| compound | space group | method | magnetic moment [μB/atom] |
|---|---|---|---|
| CsMn3O6 | C2/m | r²SCAN+U | 0.00 |
| CoNi2 | Immm, orthorhombic | DFT (r2SCAN) | 1.09 |
| Ca2CoPdN | P4/mmm, tetragonal | DFT (r2SCAN) | 0.00 |
| Sc5Pd2Pt | I4/mcm | DFT (r2SCAN) | 0.06 |
| Tl2InUI6 | R3, rhombohedral | r²SCAN+U | 0.30 |
| MgTi2CoIr2Al2 | P-4m2, tetragonal | DFT (r2SCAN) | 0.00 |
| Y2Sc2BiSb | I4mm, tetragonal | r²SCAN+rVV10 | 0.48 |
| CoTeO4 | P21/c, monoclinic | r²SCAN+U | 0.00 |
| Rb2PaNpO6 | P4/mmm | DFT (r2SCAN) | 0.00 |
| MgFe2P2 | I4/mmm | DFT (r2SCAN) | 0.00 |
| Sc3Zr | P-6m2, hexagonal | DFT (r2SCAN) | 0.42 |
| ScCrMn | I212121, orthorhombic | DFT (r2SCAN) | 0.00 |
| Mn2Si | I4/mmm, tetragonal | DFT (r2SCAN) | 0.00 |
| C16H20Mo6N6NiO22 | P-1 | r²SCAN+rVV10 | 0.03 |
| Zn3Fe2(SeO3)6 | P21/c, monoclinic | r²SCAN+U | 0.00 |
| FeAl2F9 | P-3m1 | r²SCAN+U | 0.00 |
| CaY2Ga2 | P4/mbm, tetragonal | DFT (r2SCAN) | 0.17 |
| Cs5TcO4Cl2 | Amm2, orthorhombic | r²SCAN+rVV10 | 0.00 |
| Bi2Cu2PuO4S2 | I4/mmm, tetragonal | DFT (r2SCAN) | 0.37 |
| K3NiF6 | I4/m, tetragonal | r²SCAN+U | 0.00 |
| Nb3Mn8Al | Cm | DFT (r2SCAN) | 0.00 |
| Ba2GdNbO6 double perovskite | I4/m, tetragonal | DFT (r2SCAN) | 0.70 |
| Tl2CuBr4 | P4/mmm | r²SCAN+rVV10 | 0.00 |
| NaCa6TiSi4O16(O2) | P-1, triclinic | DFT (r2SCAN) | 0.03 |